Simulation summary

With mTASK, we obtain for C14H4S12 (P21) a mean electron effective mass of 3.69 electron masses.
With TPSS, we obtain for Sr2BiSbO4BrCl (Pm) (at 4 GPa) a mean electron effective mass of 0.76 electron masses.